DFT results

At the HSE06 hybrid DFT level, triclinic Cu2ZnGeTe3Se (P1) shows an energy of mixing from Cu2ZnGeTe4 and Cu2ZnGeSe4 in the I-4 structure of 10.49 meV/atom.